At the HSE06 hybrid DFT level, substitutional manganese (Mn(Si)) in diamond cubic Si (charge +1, spin 1, about Td symmetry, nucleus: Si with 3 Si at 2.35 Å and 1 Mn at 2.49 Å, 2.49 Å from the atom with the most spin, mean of 4 alike) (remark: may be spin-contaminated; the isotropic part lacks core polarization) shows a weakest principal silicon-29 hyperfine coupling of 39.6 MHz, a ²⁹Si principal hyperfine coupling constant (intermediate in magnitude) of 39.6 MHz and a largest-magnitude principal value of the ²⁹Si hyperfine tensor of 87.7 MHz.